1. ZnGaSn (space group #107): r2SCAN meta-GGA average partial charge on zinc by Bader partitioning 0.03 e, average partial charge on gallium by Bader partitioning -0.03 e, average partial charge on tin by Bader partitioning 0.00 e